DFT results

According to r2SCAN meta-GGA, Fe3(BO3)2 [No. 58] has an average volume per atom of 9.8 Å^3/atom.

According to r2SCAN meta-GGA, KAl11O16F2 [No. 166] has an average volume per atom of 10.7 Å^3/atom.

At the r2SCAN+U level, LiY7Ni7TiF40 [No. 1] shows an average volume per atom of 13.9 Å^3/atom.

According to r2SCAN+rVV10, BiAsTe3 [P21/m] has an average volume per atom of 32.8 Å^3/atom.

At the r2SCAN meta-GGA level, RbIr4GaAl2Si [No. 129] shows an average volume per atom of 19.4 Å^3/atom.

According to r2SCAN+U, Ni5Al6O8(AsO4)4 [No. 12] has an average volume per atom of 10.0 Å^3/atom.

At the r2SCAN meta-GGA level, MnGa3Nb11WO36 [No. 1] shows an average volume per atom of 11.8 Å^3/atom.

According to DFT (PBEsol), Na2Mo2O7 [No. 12] has an average volume per atom of 15.6 Å^3/atom.